With r²SCAN on HSE06 geometries, we obtain for As on Ga's site next to Be on Ga's site in zinc-blende GaAs (F-43m) (charge 0, spin 1/2, about Cs symmetry, nucleus: As with 4 As at 2.52 to 2.58 Å, part of the defect, 2.58 Å from the atom with the most spin) (remark: the isotropic part lacks core polarization; in a test radical the isotropic part was over 25% off the all-electron value) an isotropic ⁷⁵As hyperfine coupling a of 2696 MHz and an axial ⁷⁵As hyperfine coupling b (A∥ = a + 2b) of 3.81 MHz.